an intermediate of the gas-phase ligand exchange NiH(tmeda)Cl + BH3 → NiH2(tmeda) + BH2Cl, triplet, with both the old and the new bonds; tmeda: tetramethylethylenediamine
functional: ωB97X-D3(BJ)
length of the extra nickel-boron bond connecting the two reaction partners: 2.52 Å
Ni-B MBO (additional reactant–reactant bond): 0.13
Hirshfeld fragment charge (first reactant): 0.30 e
total spin population on the atoms of the first reactant: 1.92